With r2SCAN+rVV10, we obtain for the reaction GeH4(g) → GeH3* + H* (dissociative adsorption; GeH3 goes to the In rest atom and H to the In adatom) at an adatom and the nearest rest atom (bare In and bare In) on clean InN(0001)-(2×2) surface with In adatoms (1.30 nm² surface cell) a Ge-In distance at the transition state (a bond that the reaction forms) of 2.86 Å, a H-In distance at the transition state (a bond that the reaction forms) of 2.28 Å, a Ge-H distance at the transition state (a bond that the reaction breaks) of 1.78 Å and a lower bound on the transition state's imaginary frequency of 585 cm-1.